mBEEF run on vacancy-ordered double perovskite Rb2HfCl6 (space group Fm-3m) finished: volume = 30.3 Å³ per atom
r2SCAN run on RuMo (space group Pmmn) finished: volume = 14.7 Å³ per atom
MACE-MPA-0 (machine-learned potential) run on Cu4RuTi3 (space group P4/mmm) finished: volume = 13.8 Å³ per atom
PBEsol run on ordered InGa0.5Al0.5Sb0.5As2.5 (space group Cm), uniaxial strain ∥ [001]: +3% finished: volume = 26.6 Å³ per atom
PET-OMat-S (machine-learned potential) run on Rb2SeCl4IBr (space group I4mm), biaxially strained by +1.2% in the (110) plane finished: volume = 34.7 Å³ per atom
vdW-DF3-opt1 run on Ga4InAlP4Sb2 (space group C2) finished: volume = 23.8 Å³ per atom
LDA run on PbSe2 (lead diselenide) (space group I4/mcm) finished: volume = 25.5 Å³ per atom
HSE06 run on ZnCu2GeTe4 (space group I-4), biaxially strained by +0.5% in the (110) plane finished: volume = 27.7 Å³ per atom
r2SCAN run on InAgAuPd (space group I-4m2), biaxially strained by -1.2% in the (100) plane finished: volume = 17.3 Å³ per atom
r2SCAN+D3(BJ) run on Bi4SSe3Te2 (space group R3m) finished: volume = 30.3 Å³ per atom
optB88-vdW run on RbICl2 (space group P63/mmc) finished: volume = 45.8 Å³ per atom
PET-MAD-S 1.6 (machine-learned potential) run on Cd2STe (space group P-4m2), +3.6% uniaxial strain along [100] finished: volume = 30.3 Å³ per atom